When the gas-phase ion-pair formation e⁻ + C6H6 → Ph⁺ + H⁻ + e⁻ (parent molecule: benzene) is calculated with ωB97M-V//ωB97X-D3(BJ) (remark: not checked against measurements), the thermochemical threshold energy at 0 K is 12.14 eV.
When hydrogen displaced off-center from the nickel lattice site in NiSi (nickel monosilicide) (Pnma) is calculated with RPBE (remark: not checked against measurements), the formation energy relative to that of H's most stable site (extreme Ni-rich limit, where a native defect costs no energy) is 2.31 eV, the formation energy relative to that of H's most stable site (extreme Si-rich limit, where a native defect costs no energy) is 0.00 eV and the formation energy relative to that of H's most stable site (chemical potentials midway between their two extremes) is 0.75 eV.
When an O atom (bonded to 2 In, 1 Ga and 1 Zn; 3.52 Å from the defect) at an O vacancy (charge +2; the missing O was bonded to 2 In, 1 Ga and 1 Zn; nearest metals Zn at 1.9 Å, In at 2.3 Å, In at 2.5 Å, Ga at 2.5 Å and Ga at 3.6 Å) in In-Ga-Zn oxide (amorphous, 10:1:1 metal atomic ratio) is calculated with DFT (r2SCAN) (remark: not checked against measurements; a learned potential made the glass; without the cell's charged background, about 0.2 eV higher per unit of positive charge; with the core hole its sign may differ), the initial-state O 1s binding-energy shift (relative to its element's mean in the defect-free film) is 0.12 eV and the initial-state O 1s binding-energy shift (relative to the same atom without the defect) is 0.01 eV.
We ran ωB97M-V//PBE0-D3(BJ) on the gas-phase reaction Ir(C5Me5)(chd) → Ir(C5Me5) + chd (chd: 1,3-cyclohexadiene) (remark: not checked against measurements) and found that its bond dissociation enthalpy at 298 K is 453.9 kJ/mol, its Gibbs energy of reaction at 298 K and 1 bar is 384 kJ/mol, its Gibbs energy of reaction at 500 K and 1 bar is 336 kJ/mol and its Gibbs energy of reaction at 700 K and 1 bar is 289 kJ/mol.